Simulation summary

[r²SCAN] Fe5Ir (Cmmm), (131) surface: surface energy per unit area = 2.52 J/m2
[RPBE] La2NiIr2 (Immm, orthorhombic), (001)-oriented surface: DFT-RPBE CO adsorption energy = -1.88 eV
[r²SCAN+rVV10] K2PbTe2 (Cmc21, orthorhombic): shear modulus μ = 6 GPa, modulus of elasticity in tension = 15 GPa
[r²SCAN+rVV10] Ba2Ga3Ge (Pmm2, orthorhombic), (211)-oriented surface: surface energy per unit area = 0.89 J/m2
[r²SCAN] Zr3Ga2 (P4/mbm, tetragonal), (101)-oriented surface: surface energy per unit area = 1.98 J/m2
[PBEsol] Y7HgZr8N16 (P-1, triclinic): ρ = 7.15 g/cm³, energy relative to the most stable decomposition products = 87 meV atom⁻¹, D(EF) = 0.25 per eV per atom
[r²SCAN+rVV10] Sr2GaSbO6 (I4/m, tetragonal), (001)-oriented surface: surface energy per unit area = 1.53 J/m2
[r²SCAN] Ca2HfO4 (Pbca, orthorhombic), neutral O vacancy (VO): net magnetic moment of the vacancy supercell relative to the pristine supercell = 0.00 μB
[r²SCAN, with faces that a learned potential relaxed and DFT didn't] Nb6NiRh (Pm-3): formation energy of a 5 nm nanoparticle from MLIP-relaxed slabs (no DFT relaxation) = 0.169 eV/atom
[r²SCAN+rVV10] MgZr(SO4)3 (R-3, rhombohedral): shear modulus μ = 22 GPa, modulus of elasticity in tension = 55 GPa
[r²SCAN] FeRu (Pm-3m, cubic), (112)-oriented surface: surface energy per unit area = 2.79 J/m2
[r²SCAN] CdZn4Te4Se (Imm2, orthorhombic): ε_elec from r2SCAN = 7.56